With SevenNet-0 (machine-learned potential), we obtain for a (100)-oriented UCoP<sub>2</sub> surface [P4/nmm] (thickness t = 5.5 Å) a surface energy of 1.40 J/m².
Calculations on the (110) surface of Mg3AuZn2 [P4/mmm] (9.3 Å film) with BEEF-vdW yield a surface energy of 0.75 J/m².
With r2SCAN meta-GGA, we obtain for a (11-20)-oriented Y<sub>2</sub>NO surface [R-3m] (thickness t = 10.2 Å) a surface energy of 1.94 J/m².
With PET-MAD-S 1.6 (machine-learned potential), we obtain for a (110)-oriented Ti<sub>5</sub>Mo surface [P-1] (thickness t = 7.9 Å) a surface energy of 2.47 J/m².
With CHGNet 0.3.0 (machine-learned potential), we obtain for a (001) slab of FeB (iron monoboride) [Pnma] (thickness t = 5.9 Å) a surface energy of 1.72 J/m².
With MACE-MPA-0 (machine-learned potential), we obtain for a (11-20)-oriented WMo<sub>2</sub>AlN<sub>4</sub> surface [P3m1] (thickness t = 4.4 Å) a surface energy of 1.35 J/m².
Calculations on a (010)-oriented Ti<sub>2</sub>CoNiSi<sub>2</sub> surface [Pmc2<sub>1</sub>] (thickness t = 20.7 Å) with HISS (remark: doubtful: it includes the strain energy of another functional's geometry) yield a surface energy of 2.89 J/m².
Calculations on a (11-20)-oriented Pd<sub>8</sub>AuSn<sub>6</sub> surface [R-3] (thickness t = 7.8 Å) with GGA-PBEsol yield a surface energy of 1.28 J/m².
Calculations on a (010)-oriented Sc<sub>3</sub>SiSe<sub>2</sub> surface [C2/c] (thickness t = 11.4 Å) with PET-OMat-S (machine-learned potential) yield a surface energy of 1.36 J/m².
With GGA-PBEsol, we obtain for a (010)-oriented TiV<sub>2</sub>WN<sub>2</sub> surface [Imm2] (thickness t = 4.2 Å) a surface energy of 2.17 J/m².
With PET-OMAD-S (machine-learned potential), we obtain for a (110)-oriented anti-rutile dititanium nitride surface (thickness t = 10.4 Å) a surface energy of 2.32 J/m².
With r2SCAN meta-GGA, we obtain for a (110)-oriented rutile-type ruthenia surface (thickness t = 9.5 Å) a surface energy of 1.45 J/m².
Calculations on a (110)-oriented Zr<sub>4</sub>CN surface [I4<sub>1</sub>md] (thickness t = 10.8 Å) with HSE06 hybrid DFT (remark: doubtful: it includes the strain energy of another functional's geometry) yield a surface energy of 2.51 J/m².
With mBEEF, we obtain for the (001) surface of Hg3ZrSe2Br6 [P21/c] (20.3 Å film) (remark: doubtful: it includes the strain energy of another functional's geometry) a surface energy of 0.19 J/m².
With DFT-LDA, we obtain for a (100)-oriented Ca<sub>3</sub>Ag<sub>2</sub>F<sub>8</sub> surface [P2/m] (thickness t = 13.3 Å) (remark: doubtful: it includes the strain energy of another functional's geometry) a surface energy of 0.35 J/m².
Calculations on a (110)-oriented Heusler HfNi<sub>2</sub>Al surface (thickness t = 4.3 Å) with GGA-PBEsol yield a surface energy of 1.94 J/m².